Relaxed structures from a DFT study of N on B's site in BN (P63/mmc)

They can include metastable forms and reference structures, such as a clean host or a free molecule. Learned potentials proposed many of the starting structures, and made any amorphous part.

A periodic cell (B83N85), relaxed in HSE06:
168
Lattice="-8.764 6.5056 -6.661 -8.764 6.5056 6.661 8.764 6.5056 -6.661" pbc="T T T"
N -0.045 11.607 -11.682
N -1.252 13.697 -11.683
N -1.252 12.303 -11.248
B -6.263 9.394 -8.331
B -3.758 9.395 -8.318
B -1.255 9.395 -8.306
B 1.248 9.395 -8.318
B 3.752 9.394 -8.331
N -5.011 10.118 -8.324
N -2.507 10.118 -8.299
N -0.004 10.118 -8.299
N 2.5 10.118 -8.324
B -5.01 11.563 -8.319
B -2.504 11.565 -8.269
B -0.007 11.565 -8.269
N -6.263 12.286 -8.33
N -3.758 12.286 -8.3
B -6.263 13.731 -8.329
B -3.759 13.731 -8.308
B -1.255 13.727 -8.27
N -5.011 14.454 -8.324
N -2.507 14.454 -8.302
B -5.011 15.9 -8.329
N -6.263 16.623 -8.331
N -1.255 12.286 -8.212
N -6.286 5.079 -5.032
N -3.767 5.078 -5.009
N -1.252 5.078 -5.002
N 1.263 5.078 -5.009
N 3.783 5.079 -5.032
N 6.306 5.101 -5.021
B -7.542 5.808 -5.004
B -5.024 5.8 -5.013
B -2.509 5.8 -5.002
B 0.005 5.8 -5.002
B 2.52 5.8 -5.013
B 5.038 5.808 -5.004
N -7.515 7.243 -4.96
N -5.013 7.244 -4.994
N -2.506 7.245 -4.998
N 0.002 7.245 -4.998
N 2.51 7.244 -4.995
N 5.011 7.243 -4.96
B -8.771 7.937 -5.004
B 6.267 7.937 -5.004
B -6.264 7.967 -4.98
B -3.759 7.968 -4.994
B -1.252 7.968 -4.995
B 1.255 7.968 -4.994
B 3.76 7.967 -4.98
N -8.774 9.389 -5.033
N -6.265 9.411 -4.994
N -3.759 9.414 -4.989
N -1.252 9.414 -4.988
N 1.256 9.414 -4.989
N 3.761 9.411 -4.994
B -10.016 10.124 -5.03
B -7.521 10.123 -5.014
B -5.012 10.137 -4.993
B -2.506 10.138 -4.986
B 0.002 10.138 -4.986
B 2.509 10.137 -4.993
N -10.016 11.573 -5.017
N -7.518 11.573 -5.011
N -5.014 11.584 -4.996
N -2.506 11.584 -4.984
N 0.002 11.584 -4.984
B -8.767 12.301 -5.011
B -6.268 12.305 -5.004
B -3.759 12.307 -4.991
B -1.252 12.307 -4.986
N -8.767 13.749 -5.002
N -6.27 13.755 -5.009
N -3.761 13.754 -4.996
N -1.252 13.754 -4.987
B -10.016 14.472 -4.986
B -7.522 14.484 -5.015
B -5.015 14.476 -5.007
B -2.506 14.476 -4.994
N -10.016 15.918 -4.96
N -7.529 15.937 -5.033
N -5.018 15.923 -5.015
B -6.272 16.647 -5.029
B -8.787 16.661 -5.004
B -2.507 2.888 -1.672
B -0.003 2.888 -1.672
N -3.76 3.612 -1.673
N -1.255 3.612 -1.673
N 1.249 3.612 -1.672
B -6.265 5.058 -1.658
B -3.76 5.057 -1.673
B -1.255 5.057 -1.675
B 1.249 5.057 -1.673
N -5.012 5.78 -1.669
N -2.507 5.78 -1.674
N -0.003 5.78 -1.674
B -5.011 7.226 -1.667
B -2.507 7.226 -1.672
B -0.003 7.226 -1.672
N -6.263 7.949 -1.662
N -3.759 7.949 -1.67
N -1.255 7.949 -1.671
N 1.249 7.949 -1.67
B -11.271 9.393 -1.66
B -8.767 9.393 -1.66
B -6.263 9.394 -1.668
B -3.759 9.395 -1.669
B -1.255 9.395 -1.669
B 1.248 9.395 -1.669
N -12.523 10.117 -1.671
N -10.019 10.117 -1.666
N -7.515 10.117 -1.671
N -5.011 10.117 -1.67
N -2.507 10.117 -1.667
N -0.003 10.117 -1.666
B -15.028 11.563 -1.671
B -12.523 11.562 -1.673
B -10.019 11.562 -1.672
B -7.515 11.562 -1.673
B -5.011 11.563 -1.671
B -2.506 11.564 -1.665
B -0.004 11.564 -1.665
N -13.775 12.286 -1.674
N -11.271 12.286 -1.673
N -8.767 12.286 -1.673
N -6.264 12.286 -1.674
N -3.759 12.286 -1.669
N -1.255 12.286 -1.673
B -13.775 13.732 -1.672
B -11.271 13.731 -1.668
B -8.767 13.731 -1.668
B -6.264 13.732 -1.672
B -3.759 13.731 -1.67
B -1.255 13.73 -1.665
N -15.027 14.455 -1.671
N -12.523 14.455 -1.668
N -10.019 14.454 -1.662
N -7.516 14.455 -1.669
N -5.012 14.455 -1.671
N -2.508 14.454 -1.668
N -7.516 5.78 -1.639
B -7.516 7.225 -1.647
N -8.768 7.948 -1.641
N -2.494 2.884 1.628
B -3.747 3.618 1.647
N -3.75 5.068 1.65
B -3.746 7.978 1.646
N -6.25 9.417 1.646
N -3.739 9.432 1.628
B -4.996 10.141 1.632
N -6.254 5.078 1.665
B -7.508 5.802 1.67
B -5 5.799 1.657
B -2.501 5.795 1.65
N -7.507 7.248 1.665
N -4.998 7.25 1.652
N -2.501 7.244 1.659
B -8.762 7.97 1.667
B -6.253 7.971 1.654
N -11.271 9.417 1.661
N -8.761 9.417 1.661
B -12.527 10.138 1.653
B -10.016 10.138 1.661
B -7.505 10.138 1.653
B -2.481 10.155 1.657
N -7.515 5.781 4.993
B -7.515 7.226 4.991
N -8.767 7.949 4.993
